DFT results

- HgCd₂Te₃ (space group Cc, #9), (133̄) surface: r²SCAN+rVV10 γ_surf 0.3 J m-2
- Y₂ReO₆ (space group P4₂/mnm, #136): r2SCAN mean atomic volume 14 Å³ per atom
- Fe2TcTl (space group Cmcm): r2SCAN (remark: the magnetic order is undecided) largest site-resolved magnetic moment 2.99 μB, saturation magnetic polarisation Js 0.98 T, magnitude of the spin polarisation P at the Fermi energy 24 %, energetic preference for ferromagnetism over the lowest-lying alternative ordering 0.0 meV per magnetic atom
- CaMnSi (space group P4/nmm, #129), (001) surface: r2SCAN (remark: on (001), N next to Ca, H to Ca and Si) energy barrier for dissociating gaseous NH₃ on the surface (r²SCAN) 0.16 eV, kinetic barrier to dissociation of surface-bound NH₃ with the r2SCAN meta-GGA 0.86 eV, r2SCAN saddle-point energy for NH₃ dissociation 0.16 eV
- Ni₅B₂ (space group C2/c, #15): r2SCAN density 8.26 g/cm^3, decomposition energy (negative if stable) 0 meV per atom, cohesive energy of the solid 5.35 eV per atom, DOS(EF) 0.46 per eV per atom
- Ni₃VW₂O₁₂ (space group P2/c, #13): r2SCAN shear modulus μ 76 GPa, E-modulus 197 GPa
- Cs3Ga3Te2S4 (space group C2/c): r²SCAN+rVV10 mean atomic volume 34 Å³ per atom
- ZnTiGeO₅ (space group Cc, #9), no spin: r2SCAN theoretical smallest valence-to-conduction band separation at the same k-point 3.18 eV
- Ti₂SnO₆ (space group C2/c, #15): G0W0 with the Bethe-Salpeter equation (from r²SCAN) theoretical G0W0+BSE optical gap 3.77 eV, lowest G₀W₀-BSE excitation energy at Q = 0 3.81 eV, theoretical Eb of the optical-gap exciton 0.64 eV
- MgV3O8 (space group P21/c): r²SCAN+U (remark: the magnetic order is undecided) largest site-resolved magnetic moment 0.70 μB, saturation magnetic polarisation Js 0.08 T, energetic preference for ferromagnetism over the lowest-lying alternative ordering 0.0 meV per magnetic atom
- Ge₅O₈ (space group P2₁/c, #14): r2SCAN theoretical VBM–CBM gap 2.8 eV
- PdReN₂ (space group P6̄m2, #187): r2SCAN formation energy -0.2 eV per atom
- Fe₆Co₃Sn₇Ge₂ (space group P6/mmm, #191): PBEsol mean atomic volume 16 Å³ per atom
- LiAlMo₂N₄ (space group Pnnm, #58): r2SCAN density 6.50 g/cm^3, decomposition energy (negative if stable) -40 meV per atom, cohesive energy of the solid 5.49 eV per atom
- NaLi4Mg4Zn5BeAl5Te20 (space group I-4): HSE06 theoretical VBM–CBM gap 2.8 eV
- Hg₂ZnS₃ (space group Cmc2₁, #36): r2SCAN formation energy -0.5 eV per atom
- HfCo4Si2 (space group P42/mnm): r2SCAN formation energy -0.5 eV per atom
- monazite-type BiAsO₄: HSE06 theoretical smallest valence-to-conduction band separation at the same k-point 4.95 eV, theoretical Eg (with SOC) 4.31 eV
- Ag₂Si₂O₅ (space group I4/mcm, #140): r2SCAN density 4.00 g/cm^3, decomposition energy (negative if stable) 56 meV per atom, cohesive energy of the solid 5.26 eV per atom
- SrTa₄O₁₁ (space group P6₃22, #182), (213̄0) surface: r2SCAN γ_surf 1.2 J m-2
- BaSO₄ (space group I4₁/amd, #141), (001) surface: r2SCAN ionization energy 6.5 eV
- Ag₂GaBSe₄ (space group I4̄, #82): HSE06 theoretical smallest valence-to-conduction band separation at the same k-point 1.94 eV, theoretical Eg (with SOC) 1.88 eV, density 5.76 g/cm^3, decomposition energy (negative if stable) 25 meV per atom
- hexacelsian (BaAl₂Si₂O₈) (space group P3̄, #147): HSE06 theoretical VBM–CBM gap 6.7 eV
- Sc₂Mo₃O₁₂ (space group Ia3̄d, #230): derived from the study of a defect (r²SCAN, against HSE06's band edges), and from the study of self-trapping (r²SCAN, with the carrier's self-interaction removed) energy to replace an electron hole with H⁺ -1.91 eV
- Zn₂Sn₂SbP₃ (space group C2, #5), (100) surface: r²SCAN+rVV10 γ_surf 0.8 J m-2
- NiPd₃ (space group P4/mmm, #123), (101) surface: r2SCAN work function Φ 4.8 eV
- CuAlSi₂P₄ (space group I4̄, #82): r²SCAN+rVV10 formation energy -0.4 eV per atom
- C15 HfCo2 (space group Fd-3m), elements: metals: r2SCAN lowest E_f (antisite pair) 1.89 eV
- ordered TiSe₁.₅S₁.₅ (space group Pm, #6): the study of doping limits (r²SCAN+rVV10, against HSE06's band edges) p-type dopability limit above the valence band edge -0.15 eV, n-type doping limit below the conduction band minimum -0.41 eV
- In₂TeSe₄ (space group I4/m, #87): r²SCAN+rVV10 mean atomic volume 28 Å³ per atom
- Ca₃VO₄ (space group Pm3̄m, #221): r²SCAN+U compression modulus 127 GPa
- NaMgPt₆Ag₂B₂ (space group P6/mmm, #191), (101̄0) surface: r2SCAN γ_surf 1.4 J m-2